PET-OMAD-S+D3(BJ) (machine-learned potential) run on LaLuGeI2, sheet, two layers, parallel, I over Lu finished: interlayer binding energy Eb of the two sheets = 0.418 J/m2
rev-vdW-DF2 run on SnBiSbTe4, 2D sheet, bilayer, parallel stacking, Te above subsurface Te (remark: doubtful) finished: interlayer binding energy Eb of the two sheets = 0.339 J/m2
PET-MAD-S 1.6+D3(BJ) (machine-learned potential) run on zirconium(IV) sulfide (ZrS2), 2D sheet, bilayer, parallel stacking, S above subsurface S finished: interlayer binding energy Eb of the two sheets = 0.339 J/m2
LDA run on molybdenum diselenide (MoSe2), 2D sheet, two monolayers in the same orientation, selenium above molybdenum finished: interlayer binding energy Eb of the two sheets = 0.235 J/m2